DFT results

According to HSE06, LiAlSi2As4 (Pc, no. 7) has a calculated least direct gap of 1.85 eV and a calculated band gap with spin-orbit coupling of 1.67 eV.